Calculated properties

[PET-OMAD-S (machine-learned potential)] (100)-oriented TiNbGeSi3 surface (C2, No. 5), 6.3 Å thick layer: surface energy = 1.98 J/m2
[DFT-PBE] (110)-oriented ordered Mg0.5Zn0.5O surface (P4/mmm, No. 123), 8.4 Å thick layer (remark: doubtful: it includes the strain energy of another functional's geometry): surface energy = 0.55 J/m2
[PET-OMAD-S (machine-learned potential)] (100)-oriented CaNi2P2 surface (I4/mmm, No. 139), 5.8 Å thick layer: surface energy = 1.29 J/m2
[DFT-PBEsol] LiFeAs (lithium iron arsenide) (P4/nmm, No. 129), (100)-oriented surface, 7.6 Å thick layer (remark: doubtful: it includes the strain energy of another functional's geometry): surface energy = 1.38 J/m2
[DFT-PBEsol] (010)-oriented Ta2NbWMo2 surface (Cmm2, No. 35), 9.2 Å thick layer: surface energy = 2.83 J/m2
[DFT-PBE] TiB (Pnma), (001) surface, 9.0 Å film (remark: doubtful: it includes the strain energy of another functional's geometry): surface energy = 3.12 J/m2
[DFT-PBE] (100)-oriented Sc4O3Se2S surface (C2, No. 5), 13.2 Å thick layer (remark: doubtful: the cells may differ in a second way, such as a distortion that only some of them made, so their differences needn't come from the stated change): surface energy = -0.14 J/m2
[RPBE] (001)-oriented rock-salt tantalum carbide surface (Fm-3m, No. 225), 9.0 Å thick layer: surface energy = 1.37 J/m2 [experimental value: TaC (phase not stated): mean surface energy 1.29 J/m² (1373 K)]
[PET-MAD-S 1.6 (machine-learned potential)] CuTe (copper monotelluride) (Fm-3m, No. 225), (110)-oriented surface, 7.6 Å thick layer: surface energy = 0.46 J/m2
[DFT (LDA)] SnGe2Se3 (Cm), (010) surface, 4.0 Å film (remark: doubtful: it includes the strain energy of another functional's geometry): surface energy = 0.32 J/m2
[DFT-PBE] (100)-oriented perovskite yttrium chromite surface, 8.4 Å thick layer (remark: not the ground state): surface energy = 1.40 J/m2
[DFT-PBE] (111)-oriented Cu3Pt surface (Pm-3m, No. 221), 8.6 Å thick layer: surface energy = 1.38 J/m2
[PET-MAD-S 1.6 (machine-learned potential)] Nb (niobium) (Im-3m, No. 229), (001)-oriented surface, 11.6 Å thick layer: surface energy = 2.51 J/m2 [experimental value: Nb (Im-3m): mean surface energy 2.21 J/m² (at melting point, in vacuum, zero creep)]
[DFT-PBE] (10-11)-oriented AgAl surface (R-3m, No. 166), 5.1 Å thick layer: surface energy = 0.78 J/m2
[PET-MAD-S 1.6 (machine-learned potential)] (101)-oriented beta-PdZn surface (P4/mmm, No. 123), 13.3 Å thick layer: surface energy = 1.25 J/m2
[CHGNet 0.3.0 (machine-learned potential)] CoF2 (P42/mnm), (100) surface, 9.2 Å film: surface energy = 0.39 J/m2
[SevenNet-l3i5 (machine-learned potential)] (101)-oriented BaCr2As2 surface (I4/mmm, No. 139), 11.5 Å thick layer (remark: not the ground state): surface energy = 0.75 J/m2
[DFT-PBEsol] (10-10)-oriented anti-NiAs-type niobium nitride surface, 7.8 Å thick layer (remark: doubtful: it includes the strain energy of another functional's geometry): surface energy = 2.57 J/m2
[WC] (111)-oriented fcc barium surface, 14.3 Å thick layer (remark: doubtful: it includes the strain energy of another functional's geometry): surface energy = 0.32 J/m2
[MACE-MPA-0 (machine-learned potential)] (010)-oriented Ni3Sn3Bi surface (Cm, No. 8), 6.1 Å thick layer: surface energy = 0.87 J/m2
[DFT-PBE] Pd4S (tetrapalladium sulfide) (P-42_1c, No. 114), (100)-oriented surface, 7.6 Å thick layer: surface energy = 1.27 J/m2
[DFT-PBE] epsilon-Ti2N (P42/mnm), (100) surface, 9.9 Å film: surface energy = 2.78 J/m2
[DFT-PBE] (11-20)-oriented RuPdSi4 surface (R-3m, No. 166), 6.1 Å thick layer: surface energy = 1.14 J/m2
[DFT (LDA)] (010)-oriented Ta2NbC3 surface (Immm, No. 71), 6.7 Å thick layer (remark: doubtful: it includes the strain energy of another functional's geometry): surface energy = 2.06 J/m2
[optB88-vdW] (10-10)-oriented Ti2HfCN2 surface (P-3m1, No. 164), 5.4 Å thick layer (remark: doubtful: it includes the strain energy of another functional's geometry): surface energy = 3.31 J/m2
[ADP (force field)] (0001)-oriented hcp zirconium surface, 7.8 Å thick layer: surface energy = 0.89 J/m2 [experimental value: Zr (α (hcp), P63/mmc): mean surface energy 1.9 J/m²]
[PET-OMAD-S (machine-learned potential)] TiVSi4 (Amm2), (010) surface, 8.6 Å film: surface energy = 1.99 J/m2
[DFT (LDA)] Cs2NaScF6 (Fm-3m), (110) surface, 6.1 Å film: surface energy = 0.47 J/m2
[DFT (r2SCAN)] (11-20)-oriented WAlN2 surface (P3m1, No. 156), 5.9 Å thick layer (remark: doubtful: it includes the strain energy of another functional's geometry): surface energy = 1.39 J/m2
[DFT (r2SCAN)] NaH (sodium hydride) (Fm-3m, No. 225), (001)-oriented surface, 12.0 Å thick layer: surface energy = 0.25 J/m2
[r2SCAN+D3(BJ)] (001)-oriented rock-salt potassium hydride surface, 11.2 Å thick layer (remark: doubtful: it includes the strain energy of another functional's geometry): surface energy = 0.23 J/m2
[PET-MAD-S 1.6+D3(BJ) (machine-learned potential)] beta-Si3N4 (P63/m), (0001) surface, 7.3 Å film: surface energy = 3.23 J/m2 [experimental value: Si3N4 (phase not stated): mean surface energy 1.8 J/m² (powder, clean, not oxidised)]